Calculated properties

formula & symmetry & method & remark & highest optical phonon frequency at Γ [cm-1] \\
\hline
K$_2$HgSiS$_2$Se$_2$ & C2 & PET-OMAD-S+D3(BJ) (machine-learned potential) & without LO-TO splitting & 526 \\